Simulation summary

Calculations on those unreacted O-H bonds that were held in place (4 per cell) around the step O-H* + Mo(NMe2)4 → O-Mo(NMe2)3* + HNMe2 on α-cristobalite SiO2(101) with 4.9 single silanols per nm² (1.6 nm² cell) with finite-field PBEsol (remark: not checked against measurements; the product may have lower forms; each bond is taken as a local mode) yield a post-reaction IR intensity summed over their stretching modes, with the field perpendicular to the surface of 15 km/mol.